Simulation summary

1. YAgIn in Pnma: DFT (r2SCAN) Re(ε) at 633 nm -3.2, optical dielectric constant (imaginary part, 633 nm) 10
2. Ba<sub>2</sub>Pd<sub>3</sub>ZnSn<sub>4</sub> in P-4m2: DFT (r2SCAN) Re(ε) at 633 nm -7.8, optical dielectric constant (imaginary part, 633 nm) 14
3. SrLa<sub>2</sub>Ag<sub>2</sub> in P4/mbm: DFT (r2SCAN) Re(ε) at 633 nm -8.1, optical dielectric constant (imaginary part, 633 nm) 12
4. HfZr2RhAu2Al3 in Amm2: DFT (r2SCAN) Re(ε) at 633 nm 1.0, optical dielectric constant (imaginary part, 633 nm) 20
5. BaIn2Ge in Cmcm: DFT (r2SCAN) Re(ε) at 633 nm 2.1, optical dielectric constant (imaginary part, 633 nm) 25
6. ordered FeGe<sub>0.5</sub>Si<sub>0.5</sub> in P4/mmm: DFT (r2SCAN) Re(ε) at 633 nm 9.6, optical dielectric constant (imaginary part, 633 nm) 27
7. CaAs<sub>2</sub> in Pnma: DFT (r2SCAN) Re(ε) at 633 nm 13, optical dielectric constant (imaginary part, 633 nm) 9.6
8. HfPt<sub>2</sub>Au in Pmmn: DFT (r2SCAN) Re(ε) at 633 nm 6.1, optical dielectric constant (imaginary part, 633 nm) 21
9. ordered RhIn<sub>0.2</sub>Ga<sub>0.8</sub> in P4/mmm: DFT (r2SCAN) Re(ε) at 633 nm 2.9, optical dielectric constant (imaginary part, 633 nm) 14
10. Sr<sub>3</sub>Al<sub>2</sub>Si<sub>4</sub> in C2/m: DFT (r2SCAN) Re(ε) at 633 nm 3.1, optical dielectric constant (imaginary part, 633 nm) 6.1
11. Cu<sub>2</sub>HgSnS<sub>4</sub> in I-42m: DFT (r2SCAN) Re(ε) at 633 nm 6.6, optical dielectric constant (imaginary part, 633 nm) 5.5
12. PdNTe in P21/c: r2SCAN+rVV10 Re(ε) at 633 nm -6.3, optical dielectric constant (imaginary part, 633 nm) 10
13. gold monosulfide in C2/c: DFT (r2SCAN) Re(ε) at 633 nm 2.9, optical dielectric constant (imaginary part, 633 nm) 4.7
14. ScMnFeC<sub>2</sub> in I-4m2: DFT (r2SCAN) Re(ε) at 633 nm 3.6, optical dielectric constant (imaginary part, 633 nm) 18
15. CaCuGa<sub>2</sub>Al in I-4m2: DFT (r2SCAN) Re(ε) at 633 nm 4.3, optical dielectric constant (imaginary part, 633 nm) 20
16. Hf<sub>4</sub>Pd<sub>15</sub>In in P4/mmm: DFT (r2SCAN) Re(ε) at 633 nm 23, optical dielectric constant (imaginary part, 633 nm) 33
17. Ta2NbCr in P4/mmm: DFT (r2SCAN) Re(ε) at 633 nm -2.0, optical dielectric constant (imaginary part, 633 nm) 20
18. Ti<sub>4</sub>RuIr<sub>3</sub> in Fmmm: DFT (r2SCAN) Re(ε) at 633 nm 17, optical dielectric constant (imaginary part, 633 nm) 23
19. La<sub>3</sub>IrAu in Cmcm: DFT (r2SCAN) Re(ε) at 633 nm -8.4, optical dielectric constant (imaginary part, 633 nm) 13
20. Zr<sub>2</sub>MoIn in P4/mmm: DFT (r2SCAN) Re(ε) at 633 nm 12, optical dielectric constant (imaginary part, 633 nm) 21
21. Pr<sub>2</sub>Co<sub>2</sub>Al in Immm: DFT (r2SCAN) Re(ε) at 633 nm -3.6, optical dielectric constant (imaginary part, 633 nm) 20
22. Mg<sub>2</sub>ZnIn<sub>2</sub> in Amm2: DFT (r2SCAN) Re(ε) at 633 nm -27, optical dielectric constant (imaginary part, 633 nm) 24
23. ordered IrGa<sub>0.5</sub>Al<sub>0.5</sub> in P4/mmm: DFT (r2SCAN) Re(ε) at 633 nm 2.9, optical dielectric constant (imaginary part, 633 nm) 16
24. MgPtGe in F-43m: DFT (r2SCAN) Re(ε) at 633 nm -13, optical dielectric constant (imaginary part, 633 nm) 5.2
25. V<sub>3</sub>PtBe<sub>8</sub> in P3m1: DFT (r2SCAN) Re(ε) at 633 nm 6.2, optical dielectric constant (imaginary part, 633 nm) 23
26. TiVMoRh in P4mm: DFT (r2SCAN) Re(ε) at 633 nm -11, optical dielectric constant (imaginary part, 633 nm) 36
27. ZrCuZn in P-62m: DFT (r2SCAN) Re(ε) at 633 nm -0.72, optical dielectric constant (imaginary part, 633 nm) 30
28. Hf<sub>6</sub>Pd<sub>7</sub>Al<sub>16</sub> in Fm-3m: DFT (r2SCAN) Re(ε) at 633 nm 9.6, optical dielectric constant (imaginary part, 633 nm) 21
29. Sr2PdZn4Ge3 in P-4m2: DFT (r2SCAN) Re(ε) at 633 nm 10, optical dielectric constant (imaginary part, 633 nm) 21
30. Li<sub>5</sub>Au<sub>5</sub>Ge<sub>2</sub> in R-3m: DFT (r2SCAN) Re(ε) at 633 nm -6.2, optical dielectric constant (imaginary part, 633 nm) 17
31. ScMg<sub>2</sub>Pd<sub>9</sub> in P4/mmm: DFT (r2SCAN) Re(ε) at 633 nm 5.7, optical dielectric constant (imaginary part, 633 nm) 21
32. LaB<sub>2</sub>C<sub>2</sub> in I4/mcm: DFT (r2SCAN) Re(ε) at 633 nm 4.7, optical dielectric constant (imaginary part, 633 nm) 6.2